Calculated properties

Within r2SCAN+rVV10//rev-vdW-DF2, the dissociation of adsorbed CH3CC into adsorbed CH2CC and H on the Si/Ti-terminated Ti5Si3(0001) surface (remark: not checked against measurements; run without spin, with rev-vdW-DF2's change with spin added; the program warned about an electronic state) is found to have a ΔE_r (each adsorbed species calculated separately) of -0.23 eV. Within harmonic transition-state theory on RPBE//rev-vdW-DF2, the reaction Al(CH3CH(CH2)CH3)2* + RuF5* → Al(CH3CH(CH2)CH3)2F* + RuF4* on Al/Ru-terminated RuAl(110) (remark: a lower minimum lies just before the saddle) is found to have a log10 of the forward rate constant in site⁻¹ s⁻¹ at 200 °C and unit coverages of 10.6, a log10 of the forward rate constant in site⁻¹ s⁻¹ at 300 °C and unit coverages of 11.0 and a log10 of the forward rate constant in site⁻¹ s⁻¹ at 400 °C and unit coverages of 11.3. The Sn–vacancy pair (Sn_Ni–v_Ni) in fcc Ni (lowest-energy structure on the migration pathway) was studied in RPBE, where its local magnetic moment on the solute atom equals -0.1 Bohr magnetons and its defect-induced change in total magnetic moment equals -3.1 Bohr magnetons. the gas-phase dissociation CrCp(NH2) → Cr(NH2) + Cp was studied in CCSD(T)//ωB97X-D3(BJ) (remark: not checked against measurements), where its BDE at 0 K equals 3.82 eV. The reaction SiH2Cl2(g) + H* → SiH2Cl* + HCl(g) (exchange with a surface group; the molecule's Si atom gives one of its own H atoms to the leaving group, and takes the surface's) at a surface Sn atom next to Ge on hydrogen-passivated germanium (001) surface with 2×1 periodicity (2.56 nm² simulation cell) was studied in HSE06-D3(BJ)//r2SCAN+rVV10 (remark: not checked against measurements), where its pre-reaction adsorption energy, negative when bound equals -0.40 eV, its overall reaction energy, from separated reactants to separated products equals 0.31 eV, its E_rxn with the gaseous product still adsorbed, relative to the separated reactants equals 0.01 eV and its E_des (product) equals 0.30 eV. An In atom (bonded to 6 O; to 5 O without the defect; 3.46 Å from the defect) at interstitial H (charge -1; as H on metal; nearest metals Zn at 1.6 Å, Zn at 2.4 Å, In at 2.7 Å, In at 3.3 Å and In at 3.4 Å) in a-InZnO (In:Zn = 2:1) was studied in r2SCAN meta-GGA (remark: such values missed their lab check, which had only other elements; a learned potential made the glass; usually not the lowest form at this charge), where its ¹¹⁵In nuclear quadrupole coupling constant (C_Q) equals -204 MHz and its η_Q equals 0.87. Within rev-vdW-DF2 on r2SCAN+rVV10 geometries, the reaction La-O + HCl → La-Cl + H-O of one molecule with one La-O bond in amorphous La2Hf2O7 (at one 2.55 Å bond picked as typical, with the attacked La bonded to 8 O, and the leaving O to 2 Hf and 2 La at angles of 95°, 99° and 129° to the bond) (remark: the same calculation in r2SCAN+rVV10 missed its lab check on reaction energies; a learned potential made the glass; other bonds change too; the search is unsure in glasses with a metal; the molecule falls apart with no barrier; the attacked bond doesn't fully break) is found to have a ΔE_r with respect to the isolated gas molecule and the empty glass host (exothermic if < 0) of -0.72 eV. Within RPBE, a single S adatom on W(110) (remark: the same calculation in r2SCAN+rVV10 missed its lab check on barriers) is found to have a hopping barrier along the easiest diffusion direction of 0.606 eV. perovskite SrTiO3 with 6 Sr replaced by Ba and 6 Ti by Zr in a supercell of 8 formula units (one fully relaxed SQS supercell, Cm symmetry, a_pc ≤ b_pc ≤ c_pc) was studied in DFT-LDA (remark: the same calculation in r2SCAN+rVV10 missed its lab check; the cell is polar, so this may be a frozen ferroelectric's response; omits the quantum motion that keeps real SrTiO3 non-polar), where its soft-mode frequency ω_s in the a direction equals 120 cm-1, its frequency of the soft mode polarized along b equals 120 cm-1, its soft-mode wavenumber along c equals 68 cm-1, its Δε_soft/ε_ion along a equals 0.14, its relative contribution of the soft mode to the lattice dielectric constant along b equals 0.14 and its Δε_soft/ε_ion along c equals 0.17. SiH3N(CH3)2* → SiH2N(CH3)2* + H* on Si-terminated C54-TiSi2(111) with preadsorbed C6H6 at 1.7 nm⁻² (periodic surface cell of 1.82 square nanometres) was studied in r2SCAN+rVV10//rev-vdW-DF2 (remark: the same calculation in rev-vdW-DF2 missed its lab check on clean surfaces' barriers; the clean surface's cell may differ in width), where its E_TS(covered) − E_TS(clean), both relative to the gas phase equals 0.12 eV. Lu2Ni2In (#65) (with b the longer of the a and b axes) was studied in r2SCAN with spin–orbit coupling (remark: not checked against measurements), where its S_F, summed over both spins equals 22.7 Å⁻², its average Fermi velocity equals 6.00 ×10⁵ m/s and its g(E_F), electronic density of states per atom at the Fermi level equals 0.484 states/(eV atom). a bilayer of α-In2Se3-type In2Te3 (fourfold side down) on α-In2Se3-type In2Te3 (fourfold side up) in AcBbA BaAcB stacking (bottom-up stacking notation, uppercase anions) was studied in optB86b-vdW (remark: not checked against measurements), where its energy of the valence band top measured from the vacuum level above equals -5.593 eV and its E_CBM − E_vac (top side) equals -5.193 eV. the short-circuited W(110)/Pca2_1-ZrO2(001)/W(110) heterostructure (8 cation planes thick, bcc W strained to fit the film, abrupt single-domain model, polarization counted from cubic fluorite, with 1/2 H added for each outermost cation at its top interface, at the bottom electrode) was studied in PBEsol on r2SCAN+rVV10 geometries (remark: the same calculation in r2SCAN+rVV10 missed its lab check; includes any change in the interface's bonding), where its change in electron Schottky barrier height on polarization reversal (P away from minus toward the electrode) equals -0.32 eV. Within CCSD(T)//ωB97X-D3(BJ), the ligand-exchange pathway from Sc(C2H5)Br2 + Zn(C2H5)2 to Sc(C2H5)2Br + Zn(C2H5)Br in the gas phase (remark: not checked against measurements) is found to have a Δ_rH(298 K) of 52.6 kJ/mol. Within r2SCAN meta-GGA, C on P's site next to C on P's site in zinc-blende InP (F-43m) (charge +2, Cs symmetry, atom: one of the defect's two C, with 1 C and 3 In as neighbours) is found to have a single-atom spring constant k_max along the stiffest direction with all other atoms clamped of 77.1 eV/Å², an on-site force constant along the intermediate principal axis (all other atoms fixed) of 2.78 eV/Å² and a lowest eigenvalue of the single-atom Hessian (all other atoms frozen) of 1.75 eV/Å². Within r2SCAN meta-GGA, a Zn atom (bonded to 4 O; 3.80 Å from the defect) at an O vacancy holding one H (charge -1; as H on metal; the missing O was bonded to 1 Ga and 2 Zn; nearest metals Ga at 1.5 Å, Zn at 1.5 Å, Zn at 1.9 Å, Zn at 3.1 Å and Zn at 3.2 Å) in a-GaZnO (Ga:Zn = 1:5) (remark: such values missed their lab check; a learned potential made the glass; it may ionize in a larger cell; metals trap two of the electrons, and in HSE06 such forms are almost never as stable as charge +1) is found to have a nuclear quadrupole coupling constant C_Q of ⁶⁷Zn of -19.3 MHz and a η_Q of 0.76. Within r2SCAN on HSE06 geometries, N on Ga's site in wurtzite GaN (P63mc) (charge -2, spin 1, about C1 symmetry) (remark: the state is in doubt; the ground state is unsure) is found to have an integrated spin density summed over all Ga sites of 0.18 electrons and an integrated spin density summed over all N sites of 1.82 electrons. Within optB88-vdW//rev-vdW-DF2, the reaction CoCp(CO)2* → CoCp(CO)* + CO* on Si-terminated CoSi2(111) precovered with 8.1 H per nm² (periodic surface cell of 1.49 square nanometres) (remark: the same calculation in rev-vdW-DF2 missed its lab check on clean surfaces' barriers; the layer has a lower arrangement that the search missed; it binds differently on the clean surface) is found to have an E_TS(covered) − E_TS(clean), both relative to the gas phase of -0.47 eV. The ligand transfer F* + TiCl4 → Cl* + TiFCl3, which hands Cl to a top Al atom (originally bonded to 2 O and 2 F; already with 1 Cl in place of as many F) on fluorinated α-phase Al2O3(0001) with 10.2 F per square nanometre (in-plane supercell area: 1.37 nm2) was studied in rev-vdW-DF2//r2SCAN+rVV10 (remark: not checked against measurements; the starting surface has a lower form), where its binding energy of the reactant on the surface before reaction (negative if bound) equals -0.64 eV and its net reaction energy including product desorption, relative to the separated reactants equals 1.04 eV. gaseous SnMe3(NEt2) (name: (diethylamido)trimethyltin) was studied in binary-encounter-Bethe (BEB) theory on G0W0 levels//ωB97X-D3(BJ) (remark: not checked against measurements), where its k_iz (Maxwellian, T_e = 2 eV) equals 9.1e-16 m³/s, its k_iz (Maxwellian, T_e = 3 eV) equals 6.6e-15 m³/s, its k_iz (Maxwellian, T_e = 5 eV) equals 4.1e-14 m³/s and its k_iz (Maxwellian, T_e = 10 eV) equals 2.1e-13 m³/s. a single Zr adatom at a B step (with a triangular microfacet) of Ir(111) was studied in DFT (PBEsol), where its energy at the lower step edge relative to the terrace equals -0.974 eV. Within HSE06 ΔSCF on r2SCAN geometries, a Zn atom (neighbours O at 1.91, 1.94 and 2.03 Å; H at 1.64 Å; nearest metal Zn at 2.99 Å; 1.64 Å from the defect) at an O vacancy with one H 4.0 Å away (charge -1; as H on metal; the missing O was bonded to 2 Ga and 2 Zn; the metals nearest to the vacant site are Ga at 1.3 Å, Zn at 1.8 Å, Zn at 2.1 Å, Zn at 3.2 Å and Zn at 3.4 Å) in amorphous Ga-Zn oxide (Ga:Zn = 1:1) (remark: not checked against measurements; a learned potential made the glass; metals trap two of the electrons; without the cell's charged background, about 0.2 eV higher per unit of positive charge) is found to have a ΔBE(Zn 2p) relative to the Zn mean in the defect-free film of -0.49 eV. The reaction Zn* + 2 F* + 2 CH4(g) → Zn vacancy + Zn(CH3)2(g) + 2 HF(g) at a top Zn atom (originally bonded to 5 F) on ZnF2 (101) surface (in-plane supercell area: 1.32 nm2) was studied in RPBE//r2SCAN+rVV10 (remark: r2SCAN+rVV10 missed its lab check on which materials etch), where its overall ΔE per removed atom equals 3.75 eV. Mg on Si's site next to interstitial H in beta-Si3N4 (P63/m) (net spin 1 μB at charge 0 and 0 μB at charge -1, in a metastable form at charge -1) was studied in HSE06 hybrid DFT, where its total mass-weighted distortion ΔQ (0/-1) equals 1.03 amu^½ Å and its largest atomic displacement between the 0 and -1 charge states equals 0.10 Å. Within r2SCAN on HSE06 geometries, the Sc-Zr pair (Sc_Hf–Zr_Hf) in monoclinic HfO2 (#14) (charge 0, spin 1/2, about C1 symmetry, nucleus: O with 3 Hf at 2.03 to 2.16 Å, 2.76 Å from the atom with the most spin) (remark: in a test radical the isotropic part was over 25% off the all-electron value) is found to have an isotropic ¹⁷O hyperfine constant A_iso of -11.7 MHz and a ¹⁷O anisotropic hfi parameter (A∥ − a)/2 of -11.8 MHz. A Zn atom (bonded to 3 O; 3.89 Å from the defect) at interstitial H (charge +1; as a hydroxyl; nearest metals Zn at 2.3 Å, Zn at 2.5 Å, In at 2.6 Å, In at 2.9 Å and Zn at 2.9 Å) in a-InZnO (In:Zn = 1:3) was studied in LAK on r2SCAN geometries (remark: such values missed their lab check; a learned potential made the glass; includes a lasting rearrangement of the glass), where its nuclear quadrupole coupling constant C_Q of ⁶⁷Zn equals 55.6 MHz. Within PBE0-D3(BJ)//ωB97X-D3(BJ) (ωB97X-V for some structures), the gas-phase reaction MoOF4 + Si(OCH3)(OSiH3)3 → Mo(OSi(OSiH3)3)(CH3O)F4 (second reactant: a molecular model of a methoxy group; surface modeled: silica) (remark: not checked against measurements) is found to have a ΔH‡(298 K) relative to separated reactants on the singlet surface of 48.6 kJ/mol. cobalt interstitial in amorphous TeO2 (defect charge +1, energetically preferred site of each cell, arithmetic mean over cells) was studied in r2SCAN meta-GGA (remark: a learned potential made the glass; charge or spin leaves the guest in some cells), where its Q_B(Co) equals 1.27 e and its N↑ − N↓ equals 3 Bohr magnetons. Within ωB97X-D3(BJ), the reactant complex of the gas-phase ligand exchange Hf(CH3O)2(CH3)2 + Al(CH3)3 → Hf(CH3O)(CH3)3 + Al(CH3O)(CH3)2 (singlet) is found to have a r_Hf–O (bond cleaved in the reaction) of 1.92 Å, a MBO of the Hf–O bond that breaks in the reaction of 1.11, a r_Al–C (bond cleaved in the reaction) of 2.03 Å, a MBO of the Al–C bond that breaks in the reaction of 0.79, a Hf–C distance (bond formed in the reaction) of 2.62 Å and a Hf–C Mayer BO (bond made in the reaction) of 0.32. Within PBEsol on HSE06 geometries, the Mg-Si pair (Mg_Ga–Si_Ga) in beta-Ga2O3 (charge +1, spin 1/2, on the Ga site with 4 O at a mean 1.84 Å and the Ga site with 6 O at a mean 2.00 Å, about C1 symmetry, nucleus: Ga with 4 O at 1.82 to 1.86 Å, 3.27 Å from the atom with the most spin) (remark: the isotropic part lacks core polarization) is found to have an A_iso(⁶⁹Ga) of -8.90 MHz and an anisotropic part (A∥ − a_iso)/2 of the ⁶⁹Ga hyperfine interaction of 0.34 MHz. Within r2SCAN-D4/SMD//B3LYP-D4, Si–Si bond oxidation by H2O2 in the presence of HF in water (Si(SiH3)3-SiH3 cluster model of Si) (3 more explicit waters, c(etchant) = 1 mol/L, etchant preassembled, oxidation in multiple steps) (remark: this method missed its lab check) is found to have a ΔG of the product complex vs. separated reactants (25 °C) of -431.1 kJ/mol. Within r2SCAN on HSE06 geometries, the Si-O pair (Si_C–O_i) in 4H-SiC (4H polytype, charge +1, spin 1/2, on the quasi-cubic site of C, about C1 symmetry, nucleus: Si with 1 O at 1.63 Å and 3 Si at 2.12 to 2.28 Å, part of the defect and with the most spin) (remark: this charge is never the stable one) is found to have a local spin population from Voronoi analysis of 0.337 electrons.